Calculated properties

At the HSE level, ordered Al₀.₆Ga₀.₄As (space group No. 44) shows a density of 4.306 g/cm³, a mean distance to the nearest neighbour of 2.460 Å, a lattice constant a of 4.020 Å, a lattice constant b of 20.10 Å, a lattice constant c of 5.681 Å and a mean distance from the Ga site to its 4 nearest neighbours of 2.464 Å.
According to HSE, hexagonal beryllium nitride (+1.2% biaxial strain in the (0001) plane) has a lowest optical phonon at the zone centre (negative if imaginary) of 232.2 cm⁻¹.